- Li14MnCuO9 [P3], (0001) biaxial strain, ε∥ = +3%, ε⊥ = 0: r2SCAN meta-GGA (remark: doubtful: the cells may be in different spin or electronic states, so their differences needn't come from the stated change) minimum distance from Li to its nearest neighbors 1.923 Å